compound & symmetry & theory & shear modulus (Hill average) [GPa] & Young's modulus (Hill average) [GPa] & Poisson's ratio (Hill average) & longitudinal speed of sound in a polycrystal [km/s] & transverse speed of sound in a polycrystal [km/s] & elastic Debye temperature [K] \\
\hline
MgHg$_2$Te$_3$ & Imm2, no. 44 & PET-MAD-S 1.6+D3(BJ) (machine-learned potential) & 11.23 & 30.81 & 0.372 & 2.904 & 1.312 & 135.6 \\